First-principles data

Task: estimate the PBEsol+SOC result for Cd3PrBi2 [P-3m1, No. 164].
Answer: N(E) within ~0.2 eV of EF 1.478 states/eV per atom, maximum local spin moment 2.126 μ_B and largest magnitude of the atomic orbital moment μL 2.206 μ_B

Q: What does DFT (PBEsol) give for RuIr2AgCu4 [R-3m]?
A: The N(E) within ~0.2 eV of EF is 1.183 states/eV per atom.

Q: What does GAM give for Pb2CSn [Ama2] (+0.5% biaxial strain in the (001) plane)?
A: The N(E) within ~0.2 eV of EF is 0.327 states/eV per atom.

Task: estimate the DFT (PBEsol) result for Eu2AgAuAs2 [P-6m2, No. 187] (uniaxially strained by +1% along [1-100]).
Answer: N(E) within ~0.2 eV of EF 1.383 states/eV per atom, spin polarization around the Fermi energy 97.02 %, maximum local spin moment 6.575 μ_B, elastic strain energy 0.698 meV/atom and uniaxial stress (tension positive) 1.075 GPa

Task: estimate the DFT (PBEsol) result for molybdenum mononitride [P63/mmc, No. 194] ([0001]–[11-20] shear strain: +4.5%).
Answer: N(E) within ~0.2 eV of EF 0.395 states/eV per atom, elastic strain energy 14.74 meV/atom and shearing stress 10.65 GPa

Q: What does DFT (PBEsol) give for HfTi2C2 [P3m1, No. 156] (at 2.5 GPa)?
A: The N(E) within ~0.2 eV of EF is 0.366 states/eV per atom.

Task: estimate the r2SCAN meta-GGA result for PuAl2 [Fd-3m, No. 227] (remark: not the ground state; doubtful: the average over energy may be far from the value at the Fermi level itself, and can even change the other way).
Answer: N(E) within ~0.2 eV of EF 0.872 states/eV per atom

Q: What does r2SCAN meta-GGA give for Ti2ZnN [R-3m, No. 166] (+2.4% strain along [1-100], no Poisson relaxation)?
A: The N(E) within ~0.2 eV of EF is 0.581 states/eV per atom, the average Fermi velocity is 3.098 10⁵ m/s, the elastic strain energy is 6.455 meV/atom and the uniaxial stress (tension positive) is 6.702 GPa.

Task: estimate the DFT (PBEsol) result for ordered Hf0.5Ti2.5C2 [P3m1, No. 156] (at 16 GPa).
Answer: N(E) within ~0.2 eV of EF 0.303 states/eV per atom

Q: What does DFT (PBEsol) give for KCd2Hg2As3 [R-3m, No. 166]?
A: The N(E) within ~0.2 eV of EF is 0.062 states/eV per atom.

Task: estimate the DFT-LDA result for Ti3MoRu3Co [P4mm, No. 99] (under biaxial strain of +1% in the (100) plane).
Answer: N(E) within ~0.2 eV of EF 0.727 states/eV per atom, spin polarization around the Fermi energy -13.70 % and maximum local spin moment 0.907 μ_B

Task: estimate the DFT (PBEsol) result for PdCo4 [C2/m, No. 12].
Answer: N(E) within ~0.2 eV of EF 1.025 states/eV per atom, spin polarization around the Fermi energy -72.08 % and maximum local spin moment 1.705 μ_B

Q: What does r2SCAN meta-GGA give for Ru2NiAgAl6 [Amm2, No. 38]?
A: The N(E) within ~0.2 eV of EF is 0.132 states/eV per atom.

Q: What does HSE06 hybrid DFT give for NaZnBiSb [I4/mmm, No. 139]?
A: The N(E) within ~0.2 eV of EF is 0.327 states/eV per atom.

Task: estimate the optB88-vdW result for IrRh2CoAl4 [R-3m, No. 166].
Answer: N(E) within ~0.2 eV of EF 0.397 states/eV per atom

Task: estimate the DFT (PBEsol) result for Y3Rh2Au [P4/mmm, No. 123] (remark: doubtful).
Answer: N(E) within ~0.2 eV of EF 0.553 states/eV per atom

Task: estimate the r2SCAN meta-GGA result for kotulskite (PdTe) [P63/mmc] (+1.5% shear strain between [1-100] and [0001]).
Answer: N(E) within ~0.2 eV of EF 0.475 states/eV per atom, average Fermi velocity 5.940 10⁵ m/s, elastic strain energy 0.172 meV/atom and shearing stress 0.231 GPa

Q: What does r2SCAN meta-GGA give for MgCo2 [Fd-3m, No. 227]?
A: The N(E) within ~0.2 eV of EF is 0.772 states/eV per atom, the spin polarization around the Fermi energy is -62.50 %, the G_VRH is 60.68 GPa, the aggregate Young's modulus Y (VRH) is 157.2 GPa, the elastic stiffness c11 is 190.6 GPa and the elastic stiffness c12 is 96.25 GPa.

Q: What does DFT (PBEsol) give for CoPd4Ni2Cu [P4mm, No. 99]?
A: The N(E) within ~0.2 eV of EF is 1.213 states/eV per atom, the spin polarization around the Fermi energy is -67.75 %, the G_VRH is 81.14 GPa, the aggregate Young's modulus Y (VRH) is 214.9 GPa, the elastic stiffness c11 is 323.1 GPa and the elastic stiffness c12 is 115.2 GPa.

Task: estimate the MS-B86bl result for Hf3W2C2N3 [R3m, No. 160].
Answer: N(E) within ~0.2 eV of EF 0.400 states/eV per atom

Q: What does BLYP give for La2Ni3ZnSb4 [P-4m2, No. 115] (+1% strain along [110], no Poisson relaxation) (remark: doubtful: the average over energy may be far from the value at the Fermi level itself, and can even change the other way)?
A: The N(E) within ~0.2 eV of EF is 0.414 states/eV per atom.

Task: estimate the AM05 result for Pd3Au3In2 [Pmmm, No. 47] (remark: doubtful: the k-mesh, or the interpolation on it, may be too coarse).
Answer: N(E) within ~0.2 eV of EF 0.377 states/eV per atom

Q: What does HSE03 give for Ru3Pt [Imm2] (on the lattice of Ru3Ni)?
A: The N(E) within ~0.2 eV of EF is 0.761 states/eV per atom and the average Fermi velocity is 5.143 10⁵ m/s.

Q: What does DFT-LDA give for ordered MnAl1.5Ga1.5 [C222, No. 21]?
A: The N(E) within ~0.2 eV of EF is 0.504 states/eV per atom, the spin polarization around the Fermi energy is -3.80 % and the maximum local spin moment is 1.691 μ_B.